First-principles data

| Formula | Case | Method | Minimum H-Au distance from the solute [Å] | Bader partial charge of the H impurity atom [e] | Voronoi cell volume of the H solute [Å^3] |
|---|---|---|---|---|---|
| H at the Σ11 (113)[1-10] symmetric tilt grain boundary in fcc Au | most stable site, one solute atom per 0.71 nm² | r2SCAN | 1.80 | -0.03 | 12.5 |